Simulation summary

Formula, Space group, Theory, Calculated band gap [eV]
Cs4CeO4, C2/m, HSE, 3.47
Ra2CuAmO6, I4/mmm, r²SCAN, 0.45
tetragonal Cs1 Na2 O4 Ta1, I-42m, r²SCAN, 4.37
KCu(SO4)2, P-1, HSE, 2.12
monoclinic Au1 O1, C2/m, HSE, 0.73
AcScGeO5, C2/c, r²SCAN, 4.25
orthorhombic Ba1 Mg1 S2, Cmcm, r²SCAN+rVV10, 2.64
monoclinic Ga10 O20 Pd1 Sr3, C2/m, HSE, 3.83
orthorhombic B24 Be2 C1, C222, HSE, 3.25
RbO2, Immm, HSE, 1.99
orthorhombic Eu3 N4 Nb1, Fmm2, HSE, 0.00
orthorhombic Cl6 Cu2 K3, Immm, r²SCAN+U+rVV10, 0.00